Simulation summary

Na2TaNbO6 (P4/m, tetragonal) was studied in GGA-PBEsol (remark: doubtful: the cell and its end members may not have kept one structure), where its alloy formation enthalpy from the P4/mbm parent compounds NaNbO3 and NaTaO3 equals 0.312 meV/atom.